DFT-HSE06 gives $\mathrm{Ca_{Ag}}$ in AuAgTe (C2/m, No. 12) (1 in 8) a mean density of states in a window of roughly ±0.4 eV centred on E$_{F}$ of 0.079 states/eV per atom.
DFT-PBEsol predicts that GaCuBeSe$_{3}$ (010) (Cm, No. 8) (5.7 Å film) has an ionization potential (IP) of 5.28 eV.
DFT-PBEsol predicts that $\mathrm{O_{i}}^{×}$ in WCuBa$_{2}$O$_{6}$ (I4/mmm, No. 139) (30-atom cell) has a mean density of states in a window of roughly ±0.4 eV centred on E$_{F}$ of 0.174 states/eV per atom, a spin polarisation of the electronic states near the Fermi level of -58.71 %, a M$_{tot}$ per cell of 2.998 μB and a max. atomic spin moment m$_{s}$ of 0.745 μB.
r2SCAN+D3(BJ) predicts that an atomically thin sheet of AlPS$_{4}$ (C2/m, No. 12) (2 layers) has a cleaving energy of 0.31 J m-2.
BEEF-vdW predicts that MoTa$_{7}$ (Pmmm, No. 47) has a mean density of states in a window of roughly ±0.4 eV centred on E$_{F}$ of 1.177 states/eV per atom.
DFT-r2SCAN predicts that NbTaCs$_{6}$Po$_{8}$ (P-43m, No. 215) has a formation energy from the elements of -0.79 eV per atom.
r2SCAN+D3(BJ)-ATM gives an atomically thin sheet of WNbS$_{2}$Te$_{2}$ (Cm, No. 8) (1 layer) (remark: doubtful) a work function φ of 5.07 eV.
DFT-PBEsol gives Al$_{5}$P$_{3}$AsSb (R3m, No. 160) (remark: without LO-TO splitting) a highest Γ-point phonon frequency of 447 cm⁻¹.
DFT-r2SCAN predicts that Pd3NiZn2 (Cmmm) (remark: doubtful) has a cell volume per atom of 13.5 Å³ per atom.
DFT-PBEsol gives the (010) surface of CsKPt2O4 (Amm2) (5.1 Å film) a surface energy of 0.12 J m-2.
DFT-r2SCAN predicts that Zn$_{3}$Ni$_{2}$Ti$_{2}$ (0001) (R-3m, No. 166) (12.4 Å film) has a mean density of states in a window of roughly ±0.2 eV centred on E$_{F}$ of 0.623 states/eV per atom.
DFT-HSE06 predicts that Zn$_{2}$AgY$_{3}$ (110) (P4/mmm, No. 123) (10.0 Å film) (remark: doubtful: it includes the strain energy of another functional's geometry) has a surface energy of 1.13 J m-2.
r2SCAN+D3(BJ)-ATM predicts that Nb3WCN3 (P3m1) has a cell volume per atom of 10.7 Å³ per atom.
DFT-r2SCAN gives $\mathrm{Li_{Ni}}$ (next to 3 Co and 9 Ni) in Ni$_{4}$Co$_{2}$Fe (R3m, No. 160) (25% Li) a mean density of states in a window of roughly ±0.4 eV centred on E$_{F}$ of 0.806 states/eV per atom, a spin polarisation of the electronic states near the Fermi level of -66.10 %, a M$_{tot}$ per cell of 8.491 μB and a max. atomic spin moment m$_{s}$ of 2.894 μB.
r2SCAN+SOC predicts that a neutral Ga vacancy (next to 2 N) in Ga4NP2Sb (Pmm2) (32-atom cell) has a mean density of states in a window of roughly ±0.4 eV centred on E$_{F}$ of 0.115 states/eV per atom.
DFT-r2SCAN predicts that the (100) surface of Au2Cu8Ge (C2/m) (12.6 Å film) has a work function φ of 4.84 eV.
DFT-r2SCAN gives MnNiSe2 (P-3m1) a mean magnitude of the group velocity on the Fermi surface of 1.870 10⁵ m/s, a spin polarisation of the electronic states near the Fermi level of -45.79 % and a max. atomic spin moment m$_{s}$ of 4.612 μB.
DFT-r2SCAN predicts that $\mathrm{Hg_{Al}}$ (next to 6 Al, 2 Cu, 2 Ti and 2 W) in Al$_{8}$CuWTi$_{2}$ (Amm2, No. 38) (1 in 24) has a mean density of states in a window of roughly ±0.4 eV centred on E$_{F}$ of 0.388 states/eV per atom.
DFT-HSE06 gives GaCuY$_{2}$ (110) (P4/mmm, No. 123) (12.1 Å film) a mean density of states in a window of roughly ±0.2 eV centred on E$_{F}$ of 0.566 states/eV per atom.
rev-vdW-DF2 predicts that Nb2Pt9Au (P4/mmm) has a mean density of states in a window of roughly ±0.4 eV centred on E$_{F}$ of 0.512 states/eV per atom.
DFT (LDA) predicts that Sn substituting for Pd in PdAl2 (Fm-3m) (1 in 16) (remark: doubtful) has a mean density of states in a window of roughly ±0.4 eV centred on E$_{F}$ of 0.345 states/eV per atom.
WC gives a thin film exposing the (10-10) face of Zn$_{2}$Cd$_{3}$MgS$_{6}$ (about 12 Å thick ({11-20} on the underlying hexagonal axes), with Te for the outermost S) a conduction band minimum below the vacuum level of 3.85 eV.
rVV10 gives SnSi$_{8}$C (010) (Cm, No. 8) (7.4 Å film) (remark: doubtful: it includes the strain energy of another functional's geometry) a surface energy of 1.27 J m-2.
HSE06+D3 predicts that a sheet of YFBr2 (Immm) (3 layers) has a computed energy gap of 4.96 eV.